Computed values

AgAuLa₂Mg₄ (space group Amm2), Amm2 atomic arrangement with 44% mixed pairs by HSE => D(E) averaged from about 0.4 eV below to about 0.4 eV above E_F 0.486 states/eV per atom
TiRuAl (space group Amm2), +3% uniaxial strain along [001] by rev-vdW-DF2 => D(E) averaged from about 0.4 eV below to about 0.4 eV above E_F 1.009 states/eV per atom, strain energy 7.231 meV per atom, uniaxial stress (+ tensile, − compressive) 5.201 GPa
Cd₅SnS₃Te₃ (space group Cm), at the lattice parameters of SnGe₅S₃Te₃ by GGA-PBEsol => D(E) averaged from about 0.4 eV below to about 0.4 eV above E_F 0.196 states/eV per atom
Ni4Cu5Al3 (space group P3m1) by GGA-PBEsol => D(E) averaged from about 0.4 eV below to about 0.4 eV above E_F 0.468 states/eV per atom
Ti3Nb4N7 (space group R-3m), at 6 GPa by SOGGA => D(E) averaged from about 0.4 eV below to about 0.4 eV above E_F 0.439 states/eV per atom
VGe₂ (space group Fddd) by DFT-LDA => D(E) averaged from about 0.4 eV below to about 0.4 eV above E_F 0.548 states/eV per atom
MoNbSe₄ (space group P3̄m1), -2% uniaxial strain parallel to [112̄0] by r2SCAN+D3(BJ) => D(E) averaged from about 0.4 eV below to about 0.4 eV above E_F 0.381 states/eV per atom, strain energy 4.465 meV per atom, uniaxial stress (+ tensile, − compressive) -3.243 GPa
PtCoMnMg (space group P4̄2m), -1% biaxial strain parallel to (100) by HSE => D(E) averaged from about 0.4 eV below to about 0.4 eV above E_F 0.384 states/eV per atom, largest on-site spin moment 4.260 Bohr magnetons
L12 InNi₃, spin polarization neglected by DFT-LDA => D(E) averaged from about 0.4 eV below to about 0.4 eV above E_F 1.368 states/eV per atom
MoHf₄Si₃ (space group I4/mcm), +1.6% biaxial strain parallel to (110) by GGA-PBEsol => D(E) averaged from about 0.4 eV below to about 0.4 eV above E_F 0.561 states/eV per atom, strain energy 9.486 meV per atom, average in-plane normal stress (+ tensile, − compressive) 5.404 GPa
Bi₂MnCa₃O₉ (space group P3̄m1) by r²SCAN => D(E) averaged from about 0.4 eV below to about 0.4 eV above E_F 0.082 states/eV per atom, spin polarization near the Fermi level 7.49 %, largest on-site spin moment 2.876 Bohr magnetons
TaZr₃C₂ (space group P3̄m1) by HSEsol+SOC => D(E) averaged from about 0.4 eV below to about 0.4 eV above E_F 0.535 states/eV per atom
Cu₂TiScSi₂ (space group P2₁/m), at the lattice parameters of ZrScCu₂Si₂ by GGA-PBEsol => D(E) averaged from about 0.4 eV below to about 0.4 eV above E_F 0.549 states/eV per atom
GaInAg₄ (space group Cmcm), -1.5% biaxial strain parallel to (100) by r²SCAN => D(E) averaged from about 0.4 eV below to about 0.4 eV above E_F 0.217 states/eV per atom, strain energy 4.458 meV per atom, average in-plane normal stress (+ tensile, − compressive) -2.675 GPa
pyrochlore Ir₂Bi₂O₇ by vdW-DF-C09 => D(E) averaged from about 0.4 eV below to about 0.4 eV above E_F 0.352 states/eV per atom
Ni₂Ir₄W₅Mo (space group Cm), -1.2% biaxial strain parallel to (001) by GGA-PBEsol => D(E) averaged from about 0.4 eV below to about 0.4 eV above E_F 0.728 states/eV per atom, strain energy 5.863 meV per atom, average in-plane normal stress (+ tensile, − compressive) -5.671 GPa